Computed values

* Si0.5Ge0.5(100)-(2×1), with one Cl on each dimer atom, etch step (*Ge)(*Si)SiCl2 + HCl(g) → (*Si)SiCl3 + *GeH (HCl breaking the Si-Ge back bond; once the site has reacted with 1 Cl2), 1.22 nm² cell: HSE06-D3(BJ)//r2SCAN+rVV10 (remark: r2SCAN+rVV10 missed its lab check on barriers; a lower path may exist; includes the strain of a crowded layer; one random arrangement of the alloy; other bonds change too) reverse barrier 1.18 eV
* reaction 3 AlH3(N(CH3)3)(g) + 1/2 [Cu(Me-amd)]2(g) → CuAl2(s) + AlH2(Me-amd)(g) + 3 N(CH3)3(g) + 7/2 H2(g), Me-amd: N,N'-dimethylacetamidinate: RPBE//rev-vdW-DF2 (remark: this method missed its lab check, putting depositions too far uphill) electronic reaction energy -2.11 eV, reaction free energy with each gas at 1 bar (200 °C) -4.79 eV, reaction free energy with each gas at 1 bar (300 °C) -5.31 eV, reaction free energy with each gas at 1 bar (400 °C) -5.83 eV
* F-43m InP containing 7.3×10²⁰ cm⁻³ of Sn_In defects (3.7% of In sites), ordered neutral dopants, r2SCAN+rVV10 lattice parameters of the pristine host, spin-orbit coupling neglected: r2SCAN (remark: the same calculation in HSE06 missed its lab check; the Fermi level is uncertain; the sampled k-points may miss some valleys) Fermi level above the valence band edge 1.976 eV, rise of the absorption edge 0.986 eV
* aqueous cleavage of the Si-O bond of Si(OH)2-O in the ring Si(OH)2O(SiH2O)2 (a cluster model of strained SiO2) by water, in neat water with 3 additional explicit waters, associative route: ωB97M-V/C-PCM//B3LYP-D4 (remark: this method missed its lab check; the change with temperature is unreliable) log10 of the Eyring rate per bond in s⁻¹ (80 °C, in pure water) -1.8, log10 of the Eyring rate per bond in s⁻¹ (160 °C, in pure water) -0.9
* 4H-SiC (P63mc), Be on Si's site next to interstitial H, 4H polytype, charge -1, nearly C3v symmetry, local vibrational mode: the highest of 4, mainly a stretch of C-H: PBEsol at r2SCAN's lattice (remark: rough, as the stretch pulls hard on its neighbours) harmonic wavenumber 3078 cm-1
* (2×1)-reconstructed Si(100) surface with each dimer capped by one NH2 and one H and all NH2 on the same side of the row, band of the wag of NH2 bonded to Si (mixed with the Si-N stretch of NH2 bonded to Si; 3 modes per cell) at the reacting site before the step N-H* + SiMe3(NMe2) → N-SiMe3* + HNMe2, simulation cell of 1.2 nm²: PBEsol (remark: less sure, as it couples to atoms that were held) harmonic wavenumber (intensity-weighted mean) 516 cm-1
* adsorbate-free Ru (0001) facet, surface Ru atom (bonded to 9 Ru, and to C of the adsorbate; level with the adsorbate-free surface's top heavy atom; one of 3 alike) beside reacted ZnMe2 (split into CH3Zn (on Ru) and CH3 (on Ru)), 0.99 nm⁻² coverage: RPBE ΔSCF on r2SCAN+rVV10 geometries (remark: its lab check passed, but had no case like this; other products may be lower) core-level Ru 3d5/2 binding energy (from the Fermi level, calibrated to one measured line) 279.79 eV, core-level Ru 3d5/2 binding-energy shift (relative to the substrate's own line) -0.21 eV
* dissociative electron attachment to gas-phase MoH2Cl yielding MoHCl⁻ + H: B2GP-PLYP-D3(BJ)//ωB97X-D3(BJ) (remark: not checked against measurements) thermochemical threshold energy at 0 K 0.66 eV